First-principles data

Compound, Space group, Case, Method, Result
AlGa₂N₃, "P3m1, no. 156", "+1.5% (0001) biaxial strain, out-of-plane dimension fixed", DFT-PBE, hole effective mass (harmonic mean over directions) 0.601 m_e; strain energy per atom 7.021 meV atom⁻¹; average of the two in-plane principal stresses (tension taken as positive) 6.460 GPa
O₆Pb₂SnTi, "Amm2, no. 38", -, GW (G0W0 from PBE), calculated E_g^dir 3.496 eV